Computed values

r2SCAN+rVV10 run on bilayer of GaSe-type GaInTe2 (Te-Ga-In-Te from the bottom) sliding from AbbA BaaB to AbbA CbbC stacking, sites labeled bottom to top, uppercase for anions and lowercase for cations (remark: not checked against measurements) finished: magnitude of the electrostatic potential step across a lone GaSe-type GaInTe2 layer on this lattice = 0.125 V, change in the electrostatic potential step (vacuum above minus below) = -18.6 mV, switchable 2D polarization (half the magnitude of the change in the vertical dipole per area) = 0.082 pC/m, interlayer binding energy (in AbbA BaaB stacking) = 14.42 meV/Å², sliding barrier (out of AbbA BaaB stacking) = 20.04 meV per unit cell, sliding barrier per area (out of AbbA BaaB stacking) = 1.327 meV/Å²